First-principles data

DFT (r2SCAN) gives NaN3 (sodium azide) in No. 166 (relaxed from R3m) an energy relative to the R-3m structure of -0.13 meV/atom.